Computed values

| crystal | symmetry | case | functional | density of states within about 0.4 eV of the Fermi level [states/eV per atom] |
|---|---|---|---|---|
| A15 Nb3Pt | Pm-3n | Zn substituting for Pt, 1 in 8 | PBEsol | 1.017 |
| L12 Pt3In | - | rhodium substituting for indium, 1 in 8 | LDA (VWN) | 0.872 |
| SrAgO2 | P4/mmm | neutral hydrogen interstitial, 32-atom cell | r²SCAN | 0.121 |
| Nb3TiC2Ge2 | P3m1 | - | SG4 | 0.469 |